compound & functional & result \\
\hline
Fm-3m LaBi(100) on Fm-3m CdF2(111) & r²SCAN+rVV10 & closest atomic contact across the interface 2.36 Å; interfacial dipole energy -0.898 eV \\
monoclinic MoTe2(001)/rhombohedral AlF3(11-20) junction & r²SCAN+rVV10 & closest atomic contact across the interface 3.12 Å; interfacial dipole energy -0.0574 eV \\
tetragonal TiAl(110)/tetragonal MgSb2O6(101) junction, coincidence cell 3 & r²SCAN+rVV10 & closest atomic contact across the interface 1.78 Å; interfacial dipole energy -0.995 eV \\
I4/mmm TiAl3(001) on Cmce BaB2Se6(001) & r²SCAN+rVV10 & closest atomic contact across the interface 2.40 Å; interfacial dipole energy -0.117 eV \\
cubic BAs(110)/cubic SiC2N4(110) junction & r²SCAN+rVV10 & closest atomic contact across the interface 1.45 Å; interfacial dipole energy 0.335 eV \\
Pnma TiSi(110) on Imma Zn2SnO4(100) [spinel (110)] & r²SCAN+rVV10 & closest atomic contact across the interface 1.70 Å; interfacial dipole energy -0.771 eV \\
cubic Fe(110)/cubic Li2O(111) junction & r²SCAN+rVV10 & closest atomic contact across the interface 2.65 Å; interfacial dipole energy 2.14 eV \\
orthorhombic LaRh(010)/tetragonal CdSnAs2(100) junction, coincidence cell 2 & r²SCAN+rVV10 & closest atomic contact across the interface 2.44 Å; interfacial dipole energy -1.91 eV \\
cubic TiN(100)/monoclinic Lu2SiO5(20-1) junction & r²SCAN+rVV10 & closest atomic contact across the interface 1.99 Å; interfacial dipole energy -0.0196 eV \\
cubic ErAs(100)/cubic BaZrO3(100) junction & r²SCAN+rVV10 & closest atomic contact across the interface 2.41 Å; interfacial dipole energy 1.26 eV \\
Fm-3m Ag(100) on R-3c Al2O3(0001), fit 4 & r²SCAN+rVV10 & closest atomic contact across the interface 2.52 Å; interfacial dipole energy -0.198 eV \\
rhombohedral PdCoO2(0001)/cubic In2O3(100) junction, coincidence cell 2 & r²SCAN+rVV10 & closest atomic contact across the interface 2.00 Å \\